DFT results

GaInZn, (001)-cut slab, film thickness ~12 Å, plane indexed on the ordered lattice, Cd replacing the outermost Ga atoms by GGA-PBEsol => computed energy gap 0.0 eV
(11-20)-oriented trigonal Au2KTe2Tl surface (P-3m1, no. 164), 9.3 Å thick layer by HSE => computed energy gap 2.1 eV